Calculated properties

With r2SCAN with independent particles and G0W0's gap, we obtain for Tc₅ZnGa₃Si₆ [P1] (gap: G0W0, wavelength: 589, thickness: 500) a spread of the absorption onset energy E_onset between polarisations of 0.20 eV, an optical absorption coefficient α at 589 nm of 34.03 per μm, a photovoltaic efficiency limit for an absorber thickness of 500 nm of 15.3 % and a high-frequency dielectric constant ε∞ in the independent-particle approximation of 23.70.